* reaction Ru(tmm)(CO)3* → Ru(CO)3* + tmm* on Ru(0001) precovered with 10.1 H per nm², 1.59 nm² cell, tmm: trimethylenemethane: harmonic transition-state theory on rev-vdW-DF2 (remark: this method missed its lab check on clean surfaces' barriers; the search may have missed a lower arrangement of the layer; DFT didn't follow the whole path; may be too fast, as any rise to the separated fragments isn't counted) log10 of the reactive uptake coefficient at 300 °C, excluding site blocking by the layer 0.0
* the reaction MoOCl4* → MoOCl3* + Cl* on Mo(321) precovered with 10.8 H per nm², 1.11 nm² cell: harmonic transition-state theory on r2SCAN+rVV10//rev-vdW-DF2 (remark: the same calculation in rev-vdW-DF2 missed its lab check on clean surfaces' barriers; may be too fast, as any rise to the separated fragments isn't counted) log10 of the reactive uptake coefficient at 300 °C, excluding site blocking by the layer 0.0